Computed values

magnesia, (001) surface, 8.4 Å thick film
functional: DFT-LDA
surface energy: 1.27 J/m2
measured: surface energy = 1.15 J/m² (single crystal, (001) face, 298 K, in air, cleavage)

Ca3Ag3P2As [P-62m], (10-10) surface, 6.0 Å film
functional: DFT (PBEsol)
surface energy: 1.12 J/m2

CoMnSb4 [P2/m, #10], (110) surface, 8.6 Å thick film
functional: MACE-MPA-0 (machine-learned potential)
surface energy: 0.70 J/m2

KNaI2 [R-3m], (11-20) surface, 7.1 Å film
functional: PET-OMat-S (machine-learned potential)
surface energy: 0.16 J/m2

TlCsClI [P4mm, #99], (110) surface, 14.1 Å thick film
functional: DFT-LDA
remark: doubtful: it includes the strain energy of another functional's geometry
surface energy: 0.13 J/m2

Bi3SbSe2Te4 [Cm, #8], (010) surface, 6.4 Å thick film
functional: DFT (PBEsol)
surface energy: 0.42 J/m2

cesium hexafluoroarsenate [R-3, #148], (11-20) surface, 7.4 Å thick film
functional: DFT (PBE)
remark: doubtful: it includes the strain energy of another functional's geometry
surface energy: 0.05 J/m2

ScInCu2O4 [P-3m1, #164], (11-20) surface, 8.1 Å thick film
functional: DFT-LDA
remark: doubtful: it includes the strain energy of another functional's geometry
surface energy: 1.25 J/m2

Cd2Au3 [C2/m, #12], (001) surface, 14.2 Å thick film
functional: revPBE
remark: doubtful: it includes the strain energy of another functional's geometry
surface energy: 0.69 J/m2

B2 AlRu [Pm-3m], (110) surface, 8.5 Å film
functional: DFT (PBEsol)
remark: doubtful: it includes the strain energy of another functional's geometry
surface energy: 2.53 J/m2

AlWMo [I4mm], (100) surface, 6.5 Å film
functional: DFT (PBEsol)
surface energy: 3.10 J/m2

anhydrite (calcium sulphate), (001) surface, 10.5 Å thick film
functional: r2SCAN meta-GGA
surface energy: 0.43 J/m2

MoWNb [Fmm2, #42], (100) surface, 7.9 Å thick film
functional: DFT (PBE)
remark: doubtful: it includes the strain energy of another functional's geometry
surface energy: 3.42 J/m2

Bi2Se [P-3m1, #164], (10-10) surface, 7.2 Å thick film
functional: DFT (PBEsol)
surface energy: 0.43 J/m2

Cu5Pt [Cmmm, #65], (010) surface, 21.5 Å thick film
functional: MEAM (force field)
surface energy: 1.27 J/m2

NiCoSi2 [Pmm2, #25], (110) surface, 6.6 Å thick film
functional: DFT (PBE)
surface energy: 1.25 J/m2

NiTiSi2 [Pmn21, #31], (100) surface, 3.8 Å thick film
functional: DFT (PBEsol)
surface energy: 1.71 J/m2

In2TeS [Pmn21], (100) surface, 6.3 Å film
functional: DFT (PBEsol)
surface energy: 0.51 J/m2

GaInCu2O4 [P-3m1, #164], (11-20) surface, 4.7 Å thick film
functional: DFT-LDA
remark: doubtful: it includes the strain energy of another functional's geometry
surface energy: 1.11 J/m2

L11 PtCo, (10-10) surface, 3.9 Å thick film
functional: MEAM (force field)
surface energy: 2.10 J/m2

VTiSi4 [F222, #22], (110) surface, 8.1 Å thick film
functional: DFT-LDA
remark: doubtful: it includes the strain energy of another functional's geometry
surface energy: 2.71 J/m2

barium disilicide [P6/mmm, #191], (11-20) surface, 12.3 Å thick film
functional: PET-MAD-S 1.6 (machine-learned potential)
surface energy: 0.38 J/m2

V2ZrN3 [P-3m1, #164], (10-10) surface, 10.5 Å thick film
functional: DFT (PBEsol)
surface energy: 2.16 J/m2

lithium tantalate [Cmcm, #63], (100) surface, 6.6 Å thick film
functional: MACE-MPA-0+D3(BJ) (machine-learned potential)
surface energy: 0.33 J/m2

LiGe [I41/amd], (001) surface, 22.9 Å film
functional: PET-OMat-S (machine-learned potential)
surface energy: 0.40 J/m2

InNi2La2 [P4/mbm, #127], (100) surface, 11.3 Å thick film
functional: DFT (PBEsol)
surface energy: 1.22 J/m2

Al4Ag [C2/m, #12], (100) surface, 12.3 Å thick film
functional: PET-MAD-S 1.6 (machine-learned potential)
surface energy: 1.05 J/m2

iron palladium [R-3m, #166], (11-20) surface, 8.1 Å thick film
functional: r2SCAN meta-GGA
remark: doubtful: it includes the strain energy of another functional's geometry
surface energy: 1.78 J/m2

corundum-type gallia, (0001) surface, 11.2 Å thick film
functional: DFT (PBEsol)
surface energy: 1.11 J/m2

Cr2AsSb [P-6m2], (11-20) surface, 3.8 Å film
functional: DFT (PBE)
surface energy: 0.65 J/m2

WTaO4 [Cmmm, #65], (010) surface, 10.6 Å thick film
functional: DFT (PBEsol)
surface energy: 1.57 J/m2

Sn2ZnNi [P-3m1, #164], (10-10) surface, 7.2 Å thick film
functional: PET-OMat-S (machine-learned potential)
surface energy: 0.72 J/m2